Calculated properties

formula & symmetry & method & C11 [GPa] & C12 [GPa] & C13 [GPa] & C33 [GPa] & C44 [GPa] \\
\hline
PbSi4Ge5 & I-4m2, No. 119 & SevenNet-0 (machine-learned potential) & 88.76 & 42.87 & 46.68 & 75.34 & -1.77 \\